Calculations on BeMoO4 (space group I-4, #82) with r2SCAN, static, by perturbation theory yield a static Kurtz–Perry effective NLO coefficient dKP of 1.71 pm/V and a largest zero-frequency second-harmonic coefficient d for co-polarized fields of 2.34 pm/V.

With HSE06, we obtain for WSCl4 (space group P-1, #2) a calculated band-gap energy of 2.77 eV.